Simulation summary

DFT (r2SCAN) predicts that the (110) surface of cubic Zr2Co6B (space group Fm-3m, #225) (top layer 2 Co, then Zr2Co2B) has a change in distance of the outermost Co atoms from the slab midplane on relaxation of -0.12 Å. DFT (r2SCAN) gives the (100) surface of orthorhombic MgSO4 (space group Pnma, #62) (top layer a half-occupied layer of Mg, then 3 O) a change in distance of the outermost Mg atoms from the slab midplane on relaxation of -1.08 Å. DFT (r2SCAN) gives the (10-10) surface of hexagonal Sc3Rh3GeAs2 (space group P-62m, #189) (top layer Sc, then As) a change in distance of the outermost Sc atoms from the slab midplane on relaxation of -0.17 Å. DFT (r2SCAN) predicts that the (021) surface of LuSn2 (space group Cmcm) (ending in Sn over Sn and Lu) has a change in distance of the outermost Sn atoms from the slab midplane on relaxation of 0.00 Å. r2SCAN+U gives the (110) surface of orthorhombic BaMoOF4 (space group Pbcm, #57) (top layer F, then Ba) a change in distance of the outermost F atoms from the slab midplane on relaxation of -0.14 Å. DFT (r2SCAN) predicts that the (221) surface of triclinic Mg4VN4 (space group P-1, #2) (top layer N, then MgVN) has a change in distance of the outermost N atoms from the slab midplane on relaxation of -0.35 Å. DFT (r2SCAN) gives the (100) surface of cubic ThMg2 (space group Fd-3m, #227) (top layer a half-occupied layer of Mg, then Th) a change in distance of the outermost Mg atoms from the slab midplane on relaxation of -0.05 Å. DFT (r2SCAN) gives the (100) surface of C15 ScFe2 (top layer a half-occupied layer of Fe, then Sc) a change in distance of the outermost Fe atoms from the slab midplane on relaxation of -0.14 Å. DFT (r2SCAN) gives the (001) surface of orthorhombic Pd3S (space group Cmcm, #63) (top layer a half-occupied layer of Pd, then Pd2S) a change in distance of the outermost Pd atoms from the slab midplane on relaxation of -0.26 Å. r2SCAN+rVV10 gives the (110) surface of tetragonal InGaBi2 (space group I-42d, #122) (top layer Bi, then InGa) a change in distance of the outermost Bi atoms from the slab midplane on relaxation of 0.33 Å. r2SCAN+rVV10 gives the (110) surface of orthorhombic Ag3TaTe2Se2 (space group Cmm2, #35) (top layer a half-occupied layer of Ag, then Te) a change in distance of the outermost Ag atoms from the slab midplane on relaxation of -0.27 Å. r2SCAN+rVV10 gives the (001) surface of tetragonal SrIrSi (space group P4/nmm, #129) (top layer Sr, then Si) a change in distance of the outermost Sr atoms from the slab midplane on relaxation of -0.04 Å. DFT (r2SCAN) predicts that the (10-1) surface of monoclinic Mg5CrS6 (space group C2/m, #12) (top layer S, then Mg5CrS4) has a change in distance of the outermost S atoms from the slab midplane on relaxation of 0.06 Å. DFT (r2SCAN) predicts that the (101) surface of orthorhombic Y2S3 (space group Pnma, #62) (top layer S, then S and YS) has a change in distance of the outermost S atoms from the slab midplane on relaxation of -0.01 Å. DFT (r2SCAN) gives the (001) surface of orthorhombic Hf2CuSi4 (space group Cmcm, #63) (top layer Hf2CuSi4, then Hf2CuSi4) a change in distance of the outermost Hf atoms from the slab midplane on relaxation of -0.10 Å and a change in distance of the outermost Cu atoms from the slab midplane on relaxation of -0.04 Å. DFT (r2SCAN) gives the (100) surface of orthorhombic LaRhSn2 (space group Cmcm, #63) (top layer LaRhSn2, then LaRhSn2) a change in distance of the outermost Rh atoms from the slab midplane on relaxation of -0.16 Å. r2SCAN+rVV10 gives the (10-10) surface of hexagonal SrAgBi (space group P6_3/mmc, #194) (top layer a half-occupied layer of Sr, then AgBi) a change in distance of the outermost Sr atoms from the slab midplane on relaxation of -0.35 Å. DFT (r2SCAN) gives the (001) surface of monoclinic BaInGa (space group C2/m, #12) (top layer Ba, then In) a change in distance of the outermost Ba atoms from the slab midplane on relaxation of 0.11 Å. DFT (r2SCAN) gives the (100) surface of LuRh2 Laves phase (top layer a half-occupied layer of Lu, then 2 Rh) a change in distance of the outermost Lu atoms from the slab midplane on relaxation of -0.28 Å. DFT (r2SCAN) predicts that the (001) surface of orthorhombic Sr2GeO4 (space group Fddd, #70) (top layer 2 O, then Sr2Ge) has a change in distance of the outermost O atoms from the slab midplane on relaxation of -0.14 Å. r2SCAN+rVV10 predicts that the (11-1) surface of monoclinic K2RuCl6 (space group C2/m, #12) (top layer KCl2, then Cl) has a change in distance of the outermost Cl atoms from the slab midplane on relaxation of 0.02 Å and a change in distance of the outermost K atoms from the slab midplane on relaxation of -0.25 Å. r2SCAN+rVV10 gives the (01-1) surface of triclinic Rb4Fe2S5 (space group P-1, #2) (top layer Rb, then 2 Rb) a change in distance of the outermost Rb atoms from the slab midplane on relaxation of -0.22 Å. DFT (r2SCAN) gives the (101) surface of tetragonal BaRh2B2 (space group I4/mmm, #139) (top layer a half-occupied layer of Ba, then Rh) a change in distance of the outermost Ba atoms from the slab midplane on relaxation of -0.05 Å. DFT (r2SCAN) predicts that the (01-12) surface of rhombohedral Pt3B2 (space group R-3c, #167) (top layer Pt, then B) has a change in distance of the outermost Pt atoms from the slab midplane on relaxation of -0.13 Å.